| Formula | System | Functional | Remark | Result |
|---|---|---|---|---|
| In-N hydrolysis step in acidic wet etching of InN (modeled by the In(OH)F(H2O)-NHIn(OH)2(H2O) cluster) with aqueous H3O⁺ | 3 further explicit waters, etchant at 1 mol/L, hydrolysis | ωB97M-V/C-PCM//B3LYP-D4 | this method missed its lab check; the change with temperature is unreliable; the metal has fewer neighbors than in many solids, so may react far more easily than its film; the metal may hold too few waters; ωB97M-V's barriers on metals are below measured ones; forms with a further bridge, which can be much lower, were left out | log10 of the Eyring rate per bond in s⁻¹ (80 °C, 1 mol/L of etchant) 0.8; log10 of the Eyring rate per bond in s⁻¹ (160 °C, 1 mol/L of etchant) 3.0 |
| hydroxylated (-111) surface of monoclinic HfO2 with 2.3 terminal and 2.3 bridging OH groups per nm² | Hf atom (in HHfI2O; bonded to O and 2 I, and to 3 O of the surface) of the adsorbed product of the step O-HfI3* + H2O → O-HfI2(OH)* + HI (earlier: HfI4 binds at O-H and loses I as HI), coverage 0.76 per nm² | PBEsol ΔSCF on r2SCAN+rVV10 geometries | not checked against measurements; the product may have lower forms; less sure for a transition metal in a compound | core-level Hf 4f7/2 binding-energy shift (relative to Hf bonded to 4 I in gaseous HfI4) -1.48 eV |